{"formula": "tetragonal Fe₂Mn₃", "sg": "I4/mmm, tetragonal", "xc": "DFT-PBE", "remark": "not the ground state", "density [g/cm3]": 8.258, "mean NN distance [Å]": 2.419, "cell parameter a [Å]": 2.810, "lattice parameter c [Å]": 14.08, "mean distance between the Mn site and its first-shell neighbors [Å]": 2.559}